First-principles data

| formula | space group | system | theory | remark | result |
|---|---|---|---|---|---|
| Nb2MoN3 | P-6m2 | neutral Mo-on-Nb antisite (site 2 of 3), 48-atom cell, from the pure elements | r2SCAN+SOC | - | formation enthalpy 2.0 eV |
| Cd2PbSTe2 | No. 156 | neutral point defect v_Cd (next to 4 Te), 24-atom supercell, referenced to the pure elements | rev-vdW-DF2 | doubtful: it relaxed to a cell whose proportions differ from the given one's by over 8% | formation enthalpy 2.0 eV |
| strontium tin oxide Sr2SnO4 | No. 64 | point defect Na_Sr, 1/8 substitution | DFT (r2SCAN) | - | ΔE_sub 4.9 eV |
| Zr3TiO8 | Cm | - | hybrid DFT (HSE06) | - | Ti–neighbour distance averaged over the 5 closest atoms 1.958 Å; Zr–neighbour distance averaged over the 5 closest atoms 2.063 Å |